DFT results

formula	case	method	remark	Bader atomic charge q(Ti) in the electronic ground state [e]
clean rutile TiO2(110)	surface Ti atom (bonded to 5 O, and to O of the adsorbate; 1.2 Å below the adsorbate-free surface's top heavy atom; one of 2 alike) beside reacted acetylacetone (enol) (split into C5H7O2 (on Ti) and H (on O)), 0.87 nm⁻² coverage	r2SCAN on r2SCAN+rVV10 geometries	other products may be lower	2.34